At the r2SCAN with semicore states level, an O atom (bonded to 2 In and 1 Ga at 1.81 to 2.16 Å) in amorphous InGaZnO₄ with a low mass density of 5.24 g cm⁻³ (no defects, quench #2) (remark: such values missed their lab check; a learned potential made the glass) shows a quadrupole coupling C_Q of ¹⁷O of 4.87 MHz.

At the HSE06 on r2SCAN geometries level, an O atom (bonded to 1 Ga and 3 Zn; 3.30 Å from the defect) at interstitial H (charge -1; as a hydroxyl; nearest metals Zn at 2.5 Å, Ga at 2.6 Å, Zn at 2.6 Å, Zn at 2.6 Å and Zn at 2.6 Å) in amorphous Ga-Zn-O with Ga:Zn = 1:1 (remark: such values missed their lab check; a learned potential made the glass; it may ionize in a larger cell; metals trap two of the electrons, and in HSE06 such forms are almost never as stable as charge +1; includes a lasting rearrangement of the glass) shows a quadrupole coupling C_Q of ¹⁷O of 3.18 MHz.

At the HSE06 on r2SCAN geometries level, an O atom (bonded to 1 In and 3 Zn; 3.39 Å from the defect) at an O vacancy holding one H (charge -1; as H on metal; the missing O was bonded to 4 Zn; nearest metals Zn at 1.3 Å, Zn at 1.7 Å, Zn at 1.7 Å, Zn at 2.8 Å and In at 3.3 Å) in amorphous In-Zn-O with In:Zn = 1:3 (remark: such values missed their lab check; a learned potential made the glass; it may ionize in a larger cell; metals trap two of the electrons, and in HSE06 such forms are almost never as stable as charge +1; includes a lasting rearrangement of the glass) shows a quadrupole coupling C_Q of ¹⁷O of 1.51 MHz.

At the HSE06 on r2SCAN geometries level, an O atom (bonded to 2 In, 1 Ga and 1 Zn; 3.43 Å from the defect) at an O vacancy (charge 0; the missing O was bonded to 3 In; nearest metals In at 1.3 Å, In at 1.9 Å, In at 2.6 Å, In at 3.6 Å and Zn at 3.8 Å) in amorphous 3:1:2 indium-gallium-zinc oxide (remark: such values missed their lab check; a learned potential made the glass) shows a quadrupole coupling C_Q of ¹⁷O of -3.98 MHz.

According to HSE06 on r2SCAN geometries, an O atom (bonded to 1 Ga and 3 Zn; 2.64 Å from the defect) at an O vacancy holding one H (charge +1; as H on metal; the missing O was bonded to 2 Ga and 2 Zn; nearest metals Ga at 1.9 Å, Zn at 2.1 Å, Zn at 2.5 Å, Ga at 3.0 Å and Zn at 3.1 Å) in amorphous In-Ga-Zn oxide (In:Ga:Zn = 1:3:6) (remark: such values missed their lab check; a learned potential made the glass; the sign means little, as η is near 1) has a quadrupole coupling C_Q of ¹⁷O of -3.20 MHz.

At the DFT (r2SCAN) level, an O atom (bonded to 3 Ga at 1.83 to 2.11 Å) in Ga₂O₃ (amorphous) (no defects, quench #2) (remark: such values missed their lab check; a learned potential made the glass) shows a quadrupole coupling C_Q of ¹⁷O of -3.98 MHz and a field-gradient asymmetry η of 0.52.

At the HSE06 on r2SCAN geometries level, an O atom (bonded to 3 In and 1 Zn; 3.29 Å from the defect) at interstitial H (charge -1; as H on metal; nearest metals In at 1.7 Å, In at 2.1 Å, In at 3.1 Å, In at 3.5 Å and Ga at 4.0 Å) in amorphous 3:1:1 indium-gallium-zinc oxide (remark: such values missed their lab check; a learned potential made the glass; usually not the lowest form at this charge; includes a lasting rearrangement of the glass) shows a quadrupole coupling C_Q of ¹⁷O of -1.51 MHz.

At the HSE06 on r2SCAN geometries level, an O atom (bonded to 1 Ga and 2 Zn at 1.85 to 1.94 Å) in amorphous 1:3:2 indium-gallium-zinc oxide (no defects, quench #3) (remark: such values missed their lab check; a learned potential made the glass) shows a quadrupole coupling C_Q of ¹⁷O of 5.15 MHz.

According to DFT (r2SCAN), an O atom (bonded to 1 In, 1 Ga and 2 Zn; 3.65 Å from the defect) at interstitial H (charge -1; as a hydroxyl; nearest metals Zn at 2.5 Å, Zn at 2.6 Å, Zn at 2.6 Å, In at 2.9 Å and In at 2.9 Å) in amorphous 5:1:3 indium-gallium-zinc oxide (remark: such values missed their lab check; a learned potential made the glass; metals trap two of the electrons, and in HSE06 such forms are almost never as stable as charge +1; includes a lasting rearrangement of the glass) has a quadrupole coupling C_Q of ¹⁷O of 3.67 MHz and a field-gradient asymmetry η of 0.34.

At the DFT (r2SCAN) level, an O atom (bonded to 3 In; 1.62 Å from the defect) at an O vacancy holding two H (charge +2; as one H on metal and a hydroxyl; the missing O was bonded to 3 In and 1 Zn; nearest metals Zn at 1.9 Å, In at 2.1 Å, In at 2.2 Å, In at 2.4 Å and In at 3.6 Å) in amorphous 4:1:1 indium-gallium-zinc oxide (remark: such values missed their lab check; a learned potential made the glass) shows a quadrupole coupling C_Q of ¹⁷O of 1.34 MHz and a field-gradient asymmetry η of 0.87.

According to r2SCAN with semicore states, an O atom (bonded to 1 In, 1 Ga and 1 Zn at 1.82 to 2.21 Å) in amorphous 1:1:2 indium-gallium-zinc oxide (no defects, quench #6) (remark: such values missed their lab check; a learned potential made the glass) has a quadrupole coupling C_Q of ¹⁷O of 5.00 MHz.

According to LAK on r2SCAN geometries, an O atom (bonded to 1 In and 3 Ga; 3.90 Å from the defect) at interstitial H (charge -1; as a hydroxyl; nearest metals Zn at 2.5 Å, In at 2.7 Å, In at 2.8 Å, Ga at 2.9 Å and Zn at 2.9 Å) in amorphous 2:2:1 indium-gallium-zinc oxide (remark: such values missed their lab check; a learned potential made the glass; it may ionize in a larger cell; metals trap two of the electrons, and in HSE06 such forms are almost never as stable as charge +1; includes a lasting rearrangement of the glass) has a quadrupole coupling C_Q of ¹⁷O of 2.14 MHz.